At the r2SCAN+rVV10 level, SnHF3 (No. 14) shows a first-neighbor distance r(H–F) of 0.98 Å and a first-neighbor distance r(Sn–F) of 2.12 Å. According to r2SCAN, Ca2Pd4As3P (No. 115) has a first-neighbor distance r(Pd–As) of 2.45 Å, a first-neighbor distance r(Pd–P) of 2.46 Å and a first-neighbor distance r(Ca–As) of 3.27 Å. At the r2SCAN level, HfZr2NiCu2Al3 (No. 38) shows a first-neighbor distance r(Cu–Al) of 2.50 Å, a first-neighbor distance r(Ni–Al) of 2.53 Å, a first-neighbor distance r(Hf–Ni) of 2.64 Å and a first-neighbor distance r(Zr–Ni) of 2.68 Å. At the r2SCAN+rVV10 level, C9H13NO3S2 (No. 31) shows a first-neighbor distance r(C–H) of 1.08 Å, a NN C–C separation of 1.39 Å, a first-neighbor distance r(O–S) of 1.46 Å, a first-neighbor distance r(C–N) of 1.49 Å and a first-neighbor distance r(C–S) of 1.77 Å. At the r2SCAN+rVV10 level, Sr3Ca3As4P2 (No. 189) shows a NN P–P separation of 2.33 Å, a NN As–As separation of 2.48 Å, a first-neighbor distance r(Ca–As) of 3.03 Å and a first-neighbor distance r(Sr–P) of 3.04 Å. At the r2SCAN level, phenakite-type Be2GeO4 shows a first-neighbor distance r(Be–O) of 1.62 Å and a first-neighbor distance r(Ge–O) of 1.75 Å. At the r2SCAN level, Fe2Rh6Pd (No. 12) shows a first-neighbor distance r(Fe–Rh) of 2.65 Å, a NN Rh–Rh separation of 2.65 Å and a first-neighbor distance r(Rh–Pd) of 2.68 Å. According to r2SCAN, LaPtAl2Si (No. 107) has a first-neighbor distance r(Pt–Si) of 2.41 Å, a first-neighbor distance r(Pt–Al) of 2.47 Å and a first-neighbor distance r(La–Si) of 3.14 Å. According to r2SCAN, Nb2RuSi2 (No. 12) has a first-neighbor distance r(Ru–Si) of 2.28 Å, a NN Si–Si separation of 2.36 Å and a first-neighbor distance r(Nb–Si) of 2.62 Å. At the r2SCAN level, NaLiMgSi (No. 216) shows a first-neighbor distance r(Li–Si) of 2.87 Å, a first-neighbor distance r(Na–Li) of 2.87 Å and a first-neighbor distance r(Na–Mg) of 2.87 Å. According to r2SCAN, TlRa2SbO6 (No. 225) has a first-neighbor distance r(Sb–O) of 2.00 Å, a first-neighbor distance r(Tl–O) of 2.26 Å and a first-neighbor distance r(Ra–O) of 3.01 Å. According to r2SCAN+rVV10, Sr2Au2Sb (No. 12) has a NN Au–Au separation of 2.73 Å, a first-neighbor distance r(Au–Sb) of 2.73 Å and a first-neighbor distance r(Sr–Au) of 3.23 Å. At the r2SCAN level, Ba2Sr3Ga2 (No. 12) shows a first-neighbor distance r(Sr–Ga) of 3.32 Å and a first-neighbor distance r(Ba–Ga) of 3.37 Å. According to r2SCAN, CaPaNi2P2 (No. 164) has a first-neighbor distance r(Ni–P) of 2.26 Å, a first-neighbor distance r(Pa–Ni) of 2.82 Å and a first-neighbor distance r(Ca–P) of 3.01 Å. At the r2SCAN+U level, YWO4 (No. 65) shows a first-neighbor distance r(W–O) of 1.89 Å and a first-neighbor distance r(Y–O) of 2.24 Å. According to r2SCAN+U, Cs2CeCl5 (No. 62) has a first-neighbor distance r(Ce–Cl) of 2.77 Å and a first-neighbor distance r(Cs–Cl) of 3.43 Å. According to r2SCAN, Na2HoMoO4(PO4) (No. 73) has a first-neighbor distance r(P–O) of 1.53 Å, a first-neighbor distance r(Mo–O) of 1.75 Å, a first-neighbor distance r(Ho–O) of 2.26 Å and a first-neighbor distance r(Na–O) of 2.27 Å. According to r2SCAN, La8Sn5Te (No. 82) has a first-neighbor distance r(La–Sn) of 3.23 Å and a first-neighbor distance r(La–Te) of 3.29 Å. At the r2SCAN level, NaTlCeF6 (No. 163) shows a first-neighbor distance r(Ce–F) of 2.17 Å, a first-neighbor distance r(Na–F) of 2.31 Å and a first-neighbor distance r(Tl–F) of 2.80 Å. At the r2SCAN level, Y2Co3P4 (P-4m2) shows a first-neighbor distance r(Co–P) of 2.19 Å and a first-neighbor distance r(Y–Co) of 2.89 Å. According to r2SCAN+U+rVV10, LiTi2I6 (No. 2) has a first-neighbor distance r(Ti–I) of 2.70 Å and a first-neighbor distance r(Li–I) of 2.84 Å. According to r2SCAN, Y2Cu2Al (No. 71) has a NN Cu–Cu separation of 2.56 Å, a first-neighbor distance r(Cu–Al) of 2.57 Å and a first-neighbor distance r(Y–Cu) of 2.98 Å. At the r2SCAN level, Na3Ag4F8 (C2/m) shows a first-neighbor distance r(Ag–F) of 2.22 Å and a first-neighbor distance r(Na–F) of 2.28 Å. According to r2SCAN+rVV10, PbIn2Br4 (C2/m) has a first-neighbor distance r(Pb–Br) of 3.02 Å and a first-neighbor distance r(In–Br) of 3.16 Å. According to r2SCAN+rVV10, Cs2Ag2USe4 (No. 12) has a first-neighbor distance r(Ag–Se) of 2.64 Å, a first-neighbor distance r(U–Se) of 2.84 Å and a first-neighbor distance r(Cs–Se) of 3.59 Å. At the r2SCAN level, Sc2Co5Zn5 (No. 47) shows a NN Co–Co separation of 2.41 Å, a first-neighbor distance r(Co–Zn) of 2.46 Å and a first-neighbor distance r(Sc–Zn) of 2.78 Å. According to r2SCAN, Ti6Nb5Pt (No. 71) has a first-neighbor distance r(Ti–Pt) of 2.73 Å and a first-neighbor distance r(Ti–Nb) of 2.76 Å. At the r2SCAN level, FePd6Pt2 (No. 136) shows a first-neighbor distance r(Fe–Pt) of 2.70 Å, a first-neighbor distance r(Pd–Pt) of 2.70 Å and a first-neighbor distance r(Fe–Pd) of 2.73 Å. According to r2SCAN, Ba2PdZn4Ga3 (No. 115) has a first-neighbor distance r(Pd–Zn) of 2.59 Å, a first-neighbor distance r(Zn–Ga) of 2.59 Å and a first-neighbor distance r(Ba–Ga) of 3.45 Å. At the r2SCAN level, YMgZn4 (No. 216) shows a NN Zn–Zn separation of 2.63 Å, a first-neighbor distance r(Mg–Zn) of 3.11 Å and a first-neighbor distance r(Y–Zn) of 3.11 Å. According to r2SCAN, CrMn2GaC (P4/mmm) has a first-neighbor distance r(Cr–C) of 1.94 Å, a first-neighbor distance r(Mn–C) of 1.98 Å and a first-neighbor distance r(Mn–Ga) of 2.77 Å. At the r2SCAN level, ZrNbPt4 (C2/m) shows a first-neighbor distance r(Nb–Pt) of 2.75 Å, a NN Pt–Pt separation of 2.75 Å and a first-neighbor distance r(Zr–Pt) of 2.83 Å.